Simulation summary

According to HSE06, Ca12OsV7O32 in P1 has a calculated minimum direct energy gap of 2.29 eV.
At the HSE06 level, AgTaO3 in R-3c shows a calculated minimum direct energy gap of 3.51 eV.
According to HSE06, Cd2Sn2Sb3P in C2 has a calculated minimum direct energy gap of 0.30 eV, a calculated band gap including spin-orbit coupling of 0.16 eV, a density of 5.53 g/cm^3 and an energy above the convex hull of competing phases of 19 meV per atom.
At the HSE06 level, olivine LiMgAsO₄ shows a calculated minimum direct energy gap of 5.85 eV, a density of 3.73 g/cm^3 and an energy above the convex hull of competing phases of 7 meV per atom.
At the r2SCANh level, rhombohedral Zn₈O₂(BO₃)₃(OH)₃ in No. 155 shows a calculated minimum direct energy gap of 4.13 eV, a density of 3.89 g/cm^3 and an energy above the convex hull of competing phases of 28 meV per atom. As measured, Zn8O2(BO3)3(OH)3 (R32) has a density of 3.956 g/cm³ (X-ray density, X-ray diffraction).
According to HSE06, tetragonal ScInS₃ in No. 141 has a calculated minimum direct energy gap of 2.43 eV and a calculated band gap including spin-orbit coupling of 2.40 eV.
At the HSE06 level, orthorhombic rubidium tin bromide in No. 62 shows a calculated minimum direct energy gap of 3.43 eV.
At the HSE06 level, rock salt magnesium sulfide in No. 225 shows a calculated minimum direct energy gap of 4.86 eV, a density of 2.67 g/cm^3 and an energy above the convex hull of competing phases of -801 meV per atom. In the lab, MgS (Fm-3m) shows a density of 2.68 g/cm³ (pycnometry).
According to HSE06, Sr6YCr(BO3)6 in R-3 has a calculated minimum direct energy gap of 5.45 eV, a density of 4.29 g/cm^3 and an energy above the convex hull of competing phases of -11 meV per atom.
According to r2SCANh, triclinic La₁₁CuIn₈Ga₁₂O₄₈ in No. 1 has a calculated minimum direct energy gap of 1.63 eV, a density of 6.33 g/cm^3 and an energy above the convex hull of competing phases of 29 meV per atom.
According to HSE06, monoclinic Zn₂Sn₂Sb₃P in No. 5 has a calculated minimum direct energy gap of 0.58 eV, a calculated band gap including spin-orbit coupling of 0.43 eV, a density of 5.44 g/cm^3 and an energy above the convex hull of competing phases of 23 meV per atom.
According to HSE06, tetragonal CuIn₃Sb₂Te₂ in No. 115 has a calculated minimum direct energy gap of 0.51 eV, a density of 5.73 g/cm^3 and an energy above the convex hull of competing phases of 9 meV per atom.
At the HSE06 level, La3GaO6 in Cmc21 shows a calculated minimum direct energy gap of 5.61 eV and a calculated band gap including spin-orbit coupling of 5.46 eV.
According to HSE06, LiZr2(AsO4)3 in R-3c has a calculated minimum direct energy gap of 5.87 eV.
According to r2SCAN+rVV10, KGaTe2 in I4/mcm has a calculated minimum direct energy gap of 1.17 eV.
According to HSE06, monoclinic Ra₃Nb₄O₁₃ in No. 15 has a calculated minimum direct energy gap of 5.55 eV.